With r2SCAN, from the optical spectrum, we obtain for Au1 Pd2 Y1 (P4/mmm, #123) (wavelength: 633, thickness: 10) a plasma energy of the free electrons of 3.32 eV.
With r2SCAN, from the optical spectrum, we obtain for Bi1 O2 Y2 (I4/mmm, #139) a plasma energy of the free electrons of 4.81 eV.